First-principles data

Compound & Space group & System & Functional & Elastic strain energy [meV per atom] & Average in-plane normal stress (+ tensile, − compressive) [GPa] \\
\hline
HfSeH$_{2}$ & R3m & biaxially strained by -2.25% in the (0001) plane & rev-vdW-DF2 & 12.35 & -7.827 \\